Simulation summary

Task: estimate the ωB97M-V//ωB97X-D3(BJ) result for the dipolar dissociation (DD) channel e⁻ + TaH4 → H⁻ + [TaH3]⁺ + e⁻ (gas phase) (remark: not checked against measurements).
Answer: thermodynamic threshold (T = 0 K) 10.03 eV

Task: estimate the HSE06 result for W on the In site in InGaZnO4 (IGZO) (P2/m) (cation-ordered structure, lowest-energy configuration for each charge state) (remark: the supercell may bias an open shell's anisotropy; not checked against measurements).
Answer: formation energy shift per percent of tensile biaxial (001) strain, q = +2, at EF = EV 198 meV/% and strain derivative of the defect formation energy under uniaxial tension along [100], charge state +2, Fermi level at the VBM 41 meV/%